Calculated properties

When Al5Cu3Ru (I-4m2) (+1.2% axial strain in the [100] direction) is calculated with LDA, the calculated E_gap is 0.0 eV.
When Mo2O8Zr (P-3m1) (+2% axial strain in the [1-100] direction) is calculated with AK13, the CBM effective mass is 0.97 m_0.
We ran PBEsol on CoMg3O6 (R-3) and found that its total magnetic moment per atom is 0.3 μB/atom.
We ran PBEsol on Co4Fe4MnNi (P4mm) (under uniaxial strain of +3% in the [110] direction, other dimensions fixed) and found that its total magnetic moment per atom is 1.5 μB/atom.
We ran CAM-B3LYP on PtGe2O4 (P21/c) and found that its calculated E_gap is 4.3 eV.
We ran HSE06+D3(BJ) on SnW2S8 (P-3m1) (remark: doubtful: it includes the strain energy of another functional's geometry) and found that its E_form is -0.1 eV atom⁻¹.
We ran EAM (force field) on Co5Ni2PdPt2 (P4/mmm) and found that its Hill-averaged shear modulus GH is 60.84 GPa, its modulus of elasticity (Hill average) is 164.9 GPa, its C11 is 284.5 GPa, its C12 is 122.8 GPa, its C13 is 171.5 GPa and its C33 is 209.8 GPa.
We ran r²SCAN0+SOC on Cd4HgMgSe4Te2 (Pmm2) (at 1.5 GPa) and found that its calculated E_gap is 1.9 eV.
When ScIn3C3 (P63/mmc) (on the lattice of ScGa3C3) is calculated with HSE06, the calculated minimum direct band gap is 1.580 eV and the directionally averaged hole effective mass (harmonic mean) is 0.293 m_0.
When Ge4IrPd2 (P-1) (+1% axial strain in the [001] direction) is calculated with r2SCAN, the maximum distance from Ge to its first-shell neighbors is 2.654 angstrom and the strain averaged over the two transverse directions is -0.513 %.
When Fe5Pt3 (I4/mmm) (on the lattice of Fe5Co3) is calculated with PBEsol, the C44 is 150.5 GPa and the highest spin magnetic moment among all atomic sites is 2.360 μ_B.
When P2Te3 (P-3m1) (lattice fixed to that of As2Te3) is calculated with vdW-DF2 (remark: doubtful: so small a gap may close between the k-points), the calculated E_gap is 0.0 eV.
When Ba2OS3Sn (Immm) is calculated with r2SCAN, the CBM effective mass is 0.34 m_0.
We ran PET-OMat-S (machine-learned potential) on NiCu2 (P-3m1) and found that its average volume per atom is 11 Å³ per atom.
We ran HSE06+D3 on C6H14N2 (P21/c) and found that its calculated E_gap is 5.8 eV.
When CuInSe8W2 (C2/c) is calculated with PBEsol, the calculated density is 7.286 g/cc, the mean nearest-neighbor separation is 2.440 angstrom, the unit cell dimension a is 11.35 angstrom, the lattice parameter b is 15.18 angstrom, the lattice constant c is 6.235 angstrom and the conventional unit cell angle β is 91.23 °.